DFT results

Formula	System	Theory	Remark	Minimum energy thermochemically required for the reaction at 0 K [eV]
the gas-phase ion-pair formation e⁻ + Sn(OH)(acac) → Sn(acac)⁺ + OH⁻ + e⁻	acac: acetylacetonato	r²SCAN-D4//ωB97X-D3(BJ)	not checked against measurements	8.05
gas-phase electron-impact dissociative ionization e + InCl2Br → InClBr⁺ + Cl + 2e	-	r²SCAN-D4//ωB97X-D3(BJ)	not checked against measurements	11.66
gas-phase ion-pair dissociation e⁻ + MoOClI → MoOCl⁺ + I⁻ + e⁻	-	B2GP-PLYP-D3(BJ)//ωB97X-D3(BJ)	not checked against measurements	8.53
the gas-phase dissociative ionization e⁻ + Zn(GeH3)Cl → ZnCl + GeH3⁺ + 2 e⁻	-	PBE0-D3(BJ)//ωB97X-D3(BJ)	not checked against measurements	10.93